With r²SCAN, we obtain for a V_{Ru}⁰ center (next to 8 Ru, 2 Ta and 2 Ti) in Ru₆TaTi [P4/mmm] (32 atoms per supercell) a DOS near EF (about ±0.4 eV) of 1.069 states/eV per atom.
With PBEsol, we obtain for a neutral Sn vacancy (site 1 of 6) in Sn3SiGe4 [Cm] (48-atom cell) (remark: doubtful: a label or description may not fit the structure that was computed) a DOS near EF (about ±0.4 eV) of 0.172 states/eV per atom.
Calculations on a Sb_{Si} center in Al₃CuLa₃Si₂ [P31m] (substitution level 1/6) with PBEsol yield a DOS near EF (about ±0.4 eV) of 0.451 states/eV per atom.
With rev-vdW-DF2, we obtain for C40 tantalum disilicide [P6₄22] a DOS near EF (about ±0.4 eV) of 0.300 states/eV per atom.
With HSE12s, we obtain for CrV₅ [P6₃/mmc] a DOS near EF (about ±0.4 eV) of 0.415 states/eV per atom.
Calculations on Ba3MnSb2O6 [P-3m1] with HSE06 yield a DOS near EF (about ±0.4 eV) of 0.154 states/eV per atom, a near-EF spin polarization of 28.28 % and a largest on-site spin moment of 4.223 Bohr magnetons.
Calculations on a Bi_{S} center (site 1 of 4) in VMoNb₂S₈ [Imm2] (substitution level 1/16) with HSE06+D3(BJ) (remark: doubtful: the cells may differ in a second way, such as a distortion that only some of them made, so their differences needn't come from the stated change) yield a DOS near EF (about ±0.4 eV) of 0.375 states/eV per atom.
Calculations on a Pb_{Mg} center in Zn₃AuMg₂ [R-3m] (dopant: Pb, 12.5%) with r2SCAN+SOC (remark: doubtful) yield a DOS near EF (about ±0.4 eV) of 0.268 states/eV per atom.
With BEEF-vdW, we obtain for a Sb_{Si} center (4-fold site) in AgPd₄La₂Si₃ [P-4m2] (substitution level 1/12) a DOS near EF (about ±0.4 eV) of 0.586 states/eV per atom.
With WC, we obtain for a Hᵢ⁰ center in Ga₆Sr [P4/mmm] (28 atoms per supercell) a DOS near EF (about ±0.4 eV) of 0.314 states/eV per atom.
Calculations on an In_{Si} center in V₆SiC₃ [P2₁/m] (substitution level 1/4) with LDA yield a DOS near EF (about ±0.4 eV) of 0.681 states/eV per atom.
With PBEsol, we obtain for a W_{Ta} center (site 2 of 2) in ordered Ta₀.₂₅Nb₀.₇₅P [Cm] (substitution level 1/4) a DOS near EF (about ±0.4 eV) of 0.267 states/eV per atom.